formula; space group; method; bulk modulus K [GPa]
LaAlSi; I4_1md, #109; DFT-PBEsol; 85
CuAl4InO8; R3m, #160; DFT-PBEsol; 182
TiVSi2; Pmc21; PET-OMat-S (machine-learned potential); 157
RbCsMgCl4; I4mm, #107; DFT-PBEsol; 21
Zr4CN3; P-3m1, #164; PET-OMat-S (machine-learned potential); 227
Ba2Ag3Ga; Pmm2, #25; MACE-MPA-0 (machine-learned potential); 28
VMn2; I4/mmm, #139; DFT-HSE06; 263
BaCd2O3; P-3m1; DFT-PBEsol; 113